When gaseous Se(SiMe3)F⁺ (doublet, cation of: fluoro(trimethylsilyl)selenium) is calculated with ωB97X-D3(BJ), the distance between Se and Si is 2.453 Å, the distance between Se and F is 1.706 Å and the θ_F-Se-Si is 96 °.
When gaseous Se(SiMe3)Cl (name: chloro(trimethylsilyl)selenium) is calculated with ωB97X-D3(BJ), the distance between Se and Si is 2.296 Å, the distance between Se and Cl is 2.172 Å and the θ_Cl-Se-Si is 95 °.
We ran PBE0-D3(BJ) on gaseous Se(SiH3)Cl and found that its Se-Si bond length (central atom to ligand) is 2.283 Å, its Se-Cl bond length (central atom to ligand) is 2.173 Å, its q(Se) of the central atom, IAO is 0.02 e and its QTAIM charge on the central Se is -0.30 e.